Simulation summary

Mg3Ir2RhIn3 (P-62m), (10-10) surface, 6.6 Å film; HISS (remark: doubtful: the k-mesh, or the interpolation on it, may be too coarse); work function 4.17 eV
BeCdO<sub>2</sub> (I-42d, No. 122), N at the O position, 12.5% N doping; r²SCAN; total spin moment m<sub>s</sub> of the cell 1 μ_B; highest spin magnetic moment among all atomic sites 0.541 μ_B
ScCr2Te4 (C2/m), (001) surface, 12.2 Å film; TASK; density of electronic states g(E) within roughly 0.2 eV on either side of the Fermi level 0.383 states/eV per atom; near-E<sub>F</sub> spin polarization 73.16 %; highest spin magnetic moment among all atomic sites 3.993 μ_B
P (Amm2, No. 38), substitutional Se atom (site 4 of 4), 1 out of 24; r2SCAN+D3(BJ); a 3.249 Å; unit-cell parameter b 9.853 Å; cell parameter along the c axis 7.958 Å; average distance from the impurity site to the 3 nearest atoms 2.484 Å; change in average atomic volume 0.270 %
Mg2SiO4 (P-3m1), Ir substituting for Mg (site 1 of 2), 1 in 12; LDA (remark: doubtful: it includes the strain energy of another functional's geometry); ΔE<sub>sub</sub> 8.54 eV
Mg4RhAg3 (P4/mmm); PET-MAD-S 1.6 (machine-learned potential); mean atomic volume 17.0 A^3/atom
In<sub>2</sub>PBi (I-42d, No. 122), (110)-oriented surface, 6.7 Å thick film; r²SCAN; γ<sub>surf</sub> 0.50 J/m²
V<sub>3</sub>InC<sub>2</sub> (P6<sub>3</sub>/mmc, No. 194), neutral missing In atom, 48-atom cell, chemical potentials of the pure elements; r²SCAN; formation energy 1.27 eV
LiNbIrAl (F-43m, No. 216), (110)-oriented surface, 8.6 Å thick film; vdW-DF3-opt2; work function 3.80 eV
Hf<sub>5</sub>VRu<sub>4</sub> (P4/mmm, No. 123); GGA-PBEsol (remark: not the ground state; doubtful); mean atomic volume 16.6 A^3/atom
ordered Ta<sub>0.5</sub>Nb<sub>0.5</sub>Cl<sub>3</sub>Br (C2, No. 5); LDA; m<sub>e</sub>* 1.29 m0
LaTa<sub>2</sub>Fe<sub>3</sub> (P4/mmm, No. 123), (101)-oriented surface, 11.6 Å thick film; HSE; work function 3.43 eV